rhombohedral AlIn2YO6 (space group R3, rhombohedral), under uniaxial strain of +0.8% in the [0001] direction
functional: DFT-r2SCAN
remark: doubtful
hole effective mass mh* harmonically averaged over directions: 2.609 m₀